PET-OMAD-S (machine-learned potential) predicts that Ga2NP (R-3m) has a volume of 12.8 Å³/atom.

PET-MAD-S 1.6 (machine-learned potential) gives Cu2ZnTiSe4 (I-42m) a lowest optical phonon at the zone centre (negative if imaginary) of 63.01 cm⁻¹.